First-principles data

compound	case	functional	remark	result
bare amorphous Al2O3 substrate	surface O atom (bonded to 2 Al; 3.7 Å below the adsorbate-free surface's top heavy atom) beside reacted EtOH (split into C2H5O (on Al) and H (on O)), surface coverage 0.90 nm⁻²	r2SCAN ΔSCF on r2SCAN+rVV10 geometries	one small patch, and a learned potential made the glass; other products may be lower	EB(O 1s) (adsorbate-free surface E_vac = 0, calibrated to one experimental line) 535.53 eV; ΔEB(O 1s) relative to the substrate line -1.34 eV; initial-state component of the O 1s binding energy shift with respect to the substrate line -1.28 eV; final-state component of the O 1s CLS (referenced to the substrate line) -0.06 eV
hydroxylated monoclinic HfO2(-111) surface (2.3 terminal OH/nm², 2.3 bridging OH/nm²)	surface O atom (bonded to 3 Hf, and to Al of the adsorbate; 1.4 Å below the adsorbate-free surface's top heavy atom) beside intact adsorbed AlHMe2, surface coverage 0.76 nm⁻²	HSE06 ΔSCF on r2SCAN+rVV10 geometries	its lab check passed, but had no case like this; a bond of the surface opens	EB(O 1s) (adsorbate-free surface E_vac = 0, calibrated to one experimental line) 535.15 eV; ΔEB(O 1s) relative to the substrate line -0.05 eV
bare (010)-oriented β-Ga2O3 surface	surface O atom (bonded to 2 Ga, and to Si of the adsorbate; 0.1 Å above the adsorbate-free surface's top heavy atom; O-Ga 1.90 to 2.23 Å, O-adsorbate Si 1.63 Å) beside reacted SiH(NMe2)3 (split into C4H12N2Si (on Ga and O), H (on Ga) and C2H6N (on Ga)), surface coverage 0.73 nm⁻²	r2SCAN ΔSCF on r2SCAN+rVV10 geometries	its lab check passed, but had no case like this; the surface is metastable, as it has a lower form; other products may be lower	EB(O 1s) (adsorbate-free surface E_vac = 0, calibrated to one experimental line) 537.13 eV; ΔEB(O 1s) relative to the substrate line 0.79 eV; initial-state component of the O 1s binding energy shift with respect to the substrate line 0.53 eV; final-state component of the O 1s CLS (referenced to the substrate line) 0.26 eV
hydroxylated wurtzite ZnO(10-10), with 3.0 terminal OH, 3.0 bridging OH and 3.0 H2O per nm²	surface O atom (bonded to H and Zn, and to Ga of the adsorbate; accepting an H bond from O; 0.1 Å above the adsorbate-free surface's top heavy atom) beside the adsorbed product of the step O-H* + GaMe3 → O-GaMe2* + CH4, coverage 0.75 per nm²	HSE06 ΔSCF on r2SCAN+rVV10 geometries	its lab check passed, but had no case like this; the product may have lower forms	EB(O 1s) (adsorbate-free surface E_vac = 0, calibrated to one experimental line) 536.86 eV; ΔEB(O 1s) relative to the substrate line 1.91 eV
TiN(111)/Hf0.5Zr0.5O2 (orthorhombic)/TiN(111) + 5.6 O/nm²	O atom (bonded to 1 Al at 1.78 Å, 1 Hf at 2.10 Å and 1 Zr at 2.22 Å; bonded to the added Al; 3.7 Å into the orthorhombic Hf0.5Zr0.5O2 from the electrode's outer plane that the polarization points away from) at Al on Zr's site (3.1 Å into the orthorhombic Hf0.5Zr0.5O2 from the electrode's outer plane that the polarization points away from) in a stack	r2SCAN ΔSCF	atoms' shifts narrowly missed their lab check; one small model of the interface; the oxide has a head-to-head domain wall; the oxide's binding energies are probably too high	O 1s core-electron binding energy (CEBE) from the Fermi level, with one-line calibration to experiment 531.43 eV
(101) face of alpha-cristobalite SiO2 carrying 4.9 hydroxyls per square nanometre as single silanols	surface O atom (bonded to H and Si, and to W of the adsorbate; donating an H bond to O; 0.1 Å below the adsorbate-free surface's top heavy atom) beside the adsorbed product of the step O-WCl3(OH)* + H2O → O-WCl2(OH)2* + HCl (earlier: WCl5 binds at O-H and loses Cl as HCl, then H2O replaces the grafted group's Cl with OH, releasing HCl), surface coverage 0.61 nm⁻²	HSE06 ΔSCF on r2SCAN+rVV10 geometries	its lab check passed, but had no case like this; the product may have lower forms	EB(O 1s) (adsorbate-free surface E_vac = 0, calibrated to one experimental line) 539.53 eV; ΔEB(O 1s) relative to the substrate line 1.58 eV
monoclinic ZrO2(-111) hydroxylated to 4.5 bridged OH groups/nm²	surface O atom (bonded to 3 Zr, and to Ta of the adsorbate; 0.9 Å below the adsorbate-free surface's top heavy atom) beside the adsorbed product of the step O-H* + Ta(NtBu)(NEt2)3 → O-Ta(NtBu)(NEt2)2* + HNEt2, surface coverage 0.75 nm⁻²	r2SCAN ΔSCF on r2SCAN+rVV10 geometries	its lab check passed, but had no case like this; the product may have lower forms	EB(O 1s) (adsorbate-free surface E_vac = 0, calibrated to one experimental line) 534.61 eV; ΔEB(O 1s) relative to the substrate line -0.05 eV; initial-state component of the O 1s binding energy shift with respect to the substrate line 0.05 eV; final-state component of the O 1s CLS (referenced to the substrate line) -0.10 eV
hydroxylated hexagonal La2O3(0001), with 10.0 OH per nm²	surface O atom (bonded to H and 2 La; 0.1 Å above the adsorbate-free surface's top heavy atom) beside reacted HCOOH (split into CHO2 (on La) and H (on O)), coverage 0.83 per nm²	r2SCAN ΔSCF on r2SCAN+rVV10 geometries	its lab check passed, but had no case like this; one of several forms of this termination; the surface is metastable, as it has a lower form; other products may be lower; a little less sure, as it converged slowly	EB(O 1s) (adsorbate-free surface E_vac = 0, calibrated to one experimental line) 534.08 eV